First-principles data

| crystal | method | desorption temperature (Td) [K] |
|---|---|---|
| Pt3Ge overlayer on Ru(0001) (−2% strain, 150 °C) | RPBE adsorption energies and vibrations in a desorption rate by detailed balance | 200 |
| Pt3Sn/Ru(0001), 150 °C | RPBE adsorption energies and vibrations in a desorption rate by detailed balance | 146 |